First-principles data

## Ge2SiC (No. 156), under an applied pressure of 1 GPa
GFN1-xTB (tight binding) results
electronic DOS in a window of about ±0.2 eV centered on the Fermi energy: 0.451 states/eV per atom
average electron speed at the Fermi level: 5.281 10⁵ m/s

## FeCoB (Ima2), +1.5% biaxial strain in the (001) plane
LDA results
remark: doubtful
electronic DOS in a window of about ±0.2 eV centered on the Fermi energy: 0.797 states/eV per atom

## TiMoN2 (No. 164)
PBE results
electronic DOS in a window of about ±0.2 eV centered on the Fermi energy: 0.296 states/eV per atom
average electron speed at the Fermi level: 3.586 10⁵ m/s

## NbCoSi (No. 189), [0001]–[1-100] shear strain: +2.25%
LDA results
electronic DOS in a window of about ±0.2 eV centered on the Fermi energy: 0.840 states/eV per atom
energy relative to the unstrained structure: 3.174 meV per atom
shear stress: 3.525 GPa

## CaPt2P2 (No. 139)
r2SCAN results
electronic DOS in a window of about ±0.2 eV centered on the Fermi energy: 0.345 states/eV per atom

## HfSnTe4, two-dimensional (2D) nanosheet
LDA (VWN) results
remark: doubtful
electronic DOS in a window of about ±0.2 eV centered on the Fermi energy: 0.346 states/eV per atom

## SnGe (P3m1)
PBE results
electronic DOS in a window of about ±0.2 eV centered on the Fermi energy: 0.131 states/eV per atom

## BaGa2B2 (No. 139)
MS2 results
electronic DOS in a window of about ±0.2 eV centered on the Fermi energy: 0.428 states/eV per atom

## CaMnBi2 (I-4m2), +4.5% uniaxial strain along [100]
PBE results
remark: doubtful
electronic DOS in a window of about ±0.2 eV centered on the Fermi energy: 0.258 states/eV per atom

## ZrNbC2 (No. 166)
PBE results
electronic DOS in a window of about ±0.2 eV centered on the Fermi energy: 0.335 states/eV per atom
average electron speed at the Fermi level: 6.029 10⁵ m/s

## MnFePdNi5 (No. 38), uniaxially strained by -1.2% along [010]
PBE results
electronic DOS in a window of about ±0.2 eV centered on the Fermi energy: 0.709 states/eV per atom
electron spin polarization in an energy window around E_F: -45.61 %
maximum local spin moment: 3.444 μB
energy relative to the unstrained structure: 0.761 meV per atom
stress along the uniaxial loading direction (positive for tension): -1.727 GPa

## PdSn4 (No. 68), lattice fixed to that of AuSn4
PBE results
remark: doubtful
electronic DOS in a window of about ±0.2 eV centered on the Fermi energy: 0.457 states/eV per atom

## Si5C3Ge2 (No. 160), under biaxial strain of +2% in the (0001) plane
PBE results
electronic DOS in a window of about ±0.2 eV centered on the Fermi energy: 0.202 states/eV per atom
mean in-plane stress σ_∥ (positive = tensile): 3.097 GPa

## NbV2Si6 (C222)
PBE results
electronic DOS in a window of about ±0.2 eV centered on the Fermi energy: 0.482 states/eV per atom

## Nb3As (No. 223), [001]–[110] shear strain: +3.38%
PBEsol results
remark: doubtful
electronic DOS in a window of about ±0.2 eV centered on the Fermi energy: 0.461 states/eV per atom

## costibite cobalt antimony sulfide, under biaxial strain of -3% in the (100) plane
optB88-vdW results
remark: doubtful
electronic DOS in a window of about ±0.2 eV centered on the Fermi energy: 0.101 states/eV per atom

## HfTiN2 (No. 123), under biaxial strain of -1% in the (001) plane
PW91 results
electronic DOS in a window of about ±0.2 eV centered on the Fermi energy: 0.397 states/eV per atom
average electron speed at the Fermi level: 7.407 10⁵ m/s

## zinc-blende gallium bismuthide (No. 216)
LDA results
electronic DOS in a window of about ±0.2 eV centered on the Fermi energy: 0.142 states/eV per atom

## Na6CS (No. 187)
SCAN results
electronic DOS in a window of about ±0.2 eV centered on the Fermi energy: 0.191 states/eV per atom

## La3MnBr3 (No. 221)
WC results
remark: not the ground state
electronic DOS in a window of about ±0.2 eV centered on the Fermi energy: 1.108 states/eV per atom
electron spin polarization in an energy window around E_F: -4.10 %
maximum local spin moment: 2.756 μB

## AuTe2I (Pmma), +2.4% biaxial strain in the (001) plane, other dimensions held
r2SCAN results
remark: doubtful
electronic DOS in a window of about ±0.2 eV centered on the Fermi energy: 0.125 states/eV per atom

## vanadium diselenide (VSe2) (No. 164)
LDA results
remark: not the ground state
electronic DOS in a window of about ±0.2 eV centered on the Fermi energy: 0.745 states/eV per atom
average electron speed at the Fermi level: 3.293 10⁵ m/s
maximum local spin moment: 0.002 μB

## VWC (No. 31), uniaxially strained by -1.6% along [100]
PBE results
electronic DOS in a window of about ±0.2 eV centered on the Fermi energy: 0.538 states/eV per atom
energy relative to the unstrained structure: 3.783 meV per atom
stress along the uniaxial loading direction (positive for tension): -6.338 GPa

## Zr2Ti2VN5 (R-3m), +1.6% biaxial strain in the (0001) plane
LDA results
electronic DOS in a window of about ±0.2 eV centered on the Fermi energy: 0.498 states/eV per atom

## AgIn2Ge2 (No. 141)
PBE results
remark: doubtful
electronic DOS in a window of about ±0.2 eV centered on the Fermi energy: 0.420 states/eV per atom

## LiMoN2 (No. 160), +2% (10-10) biaxial strain, out-of-plane dimension fixed
PBEsol results
electronic DOS in a window of about ±0.2 eV centered on the Fermi energy: 0.648 states/eV per atom
average electron speed at the Fermi level: 2.874 10⁵ m/s

## NbSiC2 (P3m1), +1.5% uniaxial strain along [1-100]
r2SCAN results
electronic DOS in a window of about ±0.2 eV centered on the Fermi energy: 0.190 states/eV per atom

## Ba2FeMoSe6 (I4/m)
r2SCAN+rVV10 results
remark: doubtful: the average over energy may be far from the value at the Fermi level itself, and can even change the other way
electronic DOS in a window of about ±0.2 eV centered on the Fermi energy: 0.787 states/eV per atom

## NbReS2Se2 (No. 187), under biaxial strain of -1.5% in the (0001) plane
r2SCAN+D3(BJ) results
electronic DOS in a window of about ±0.2 eV centered on the Fermi energy: 0.710 states/eV per atom
energy relative to the unstrained structure: 7.056 meV per atom
mean in-plane stress σ_∥ (positive = tensile): -3.764 GPa

## TaMoS3Se (No. 156), under biaxial strain of +1.6% in the (0001) plane
LDA results
electronic DOS in a window of about ±0.2 eV centered on the Fermi energy: 0.426 states/eV per atom

## MnHgSSe (P3m1), at 1 GPa
PBE results
remark: doubtful
electronic DOS in a window of about ±0.2 eV centered on the Fermi energy: 0.045 states/eV per atom
electron spin polarization in an energy window around E_F: 38.30 %

## GaAlNAs (No. 156), lattice fixed to that of GaAlNP
WC results
electronic DOS in a window of about ±0.2 eV centered on the Fermi energy: 0.080 states/eV per atom